Simulation summary

- IrRh7 (space group Fm-3m, #225): DFT-HSE06 DOS within ~0.2 eV of EF 0.904 states/eV per atom
- Y2ZnIn (space group Fm-3m), +0.5% biaxial strain in the (110) plane: DFT-r2SCAN crystallographic density Dx 5.970 g cm⁻³, average nearest-neighbor distance 3.177 angstrom, minimum first-shell distance around Y 3.176 angstrom, maximum distance from Y to its first-shell neighbors 3.196 angstrom, strain along the (110) plane normal -0.288 %
- CaTiCu2 (space group P4/mmm, #123): DFT (LDA) DOS within ~0.2 eV of EF 1.042 states/eV per atom, mean Fermi velocity ⟨vF⟩ 2.469 10⁵ m/s, highest spin moment of any atom 0.000 Bohr magnetons, spin polarization P close to the Fermi level 10.95 %
- Hf2Nb2VN5 (space group P3m1, #156): PET-OMAD-S (machine-learned potential) G_Hill 171.2 GPa, modulus of elasticity (Hill average) 426.6 GPa, elastic tensor component C11 497.1 GPa, elastic tensor component C12 146.5 GPa, elastic tensor component C13 147.1 GPa, elastic tensor component C33 660.2 GPa
- W4Ru3 (space group R3m, #160): MACE-MPA-0 (machine-learned potential) bulk modulus B 275 GPa
- Zr2AgIn (space group Cmmm, #65), on the lattice of Zr2ZnIn: DFT-PBEsol DOS within ~0.2 eV of EF 0.966 states/eV per atom, mean Fermi velocity ⟨vF⟩ 3.976 10⁵ m/s, directionally averaged bare plasma frequency 5.147 eV, direction-averaged ρλ 8.923 10⁻¹⁶ Ω m²
- ZrTi2N3 (space group P4/mmm, #123): PBEsol+DMFT calculated band gap 0.00 eV
- Na2Cu2TiTe4 (space group C2/m, #12): DFT-r2SCAN DOS within ~0.2 eV of EF 0.206 states/eV per atom